r²SCAN gives Hf2LaN3 [P-3m1, No. 164] a nearest neighbours (Hf–N) of 2.18 Å and a nearest neighbours (La–N) of 2.67 Å.

r2SCAN+rVV10 gives spinel MgYb2Se4 a nearest neighbours (Mg–Se) of 2.57 Å and a nearest neighbours (Yb–Se) of 2.82 Å.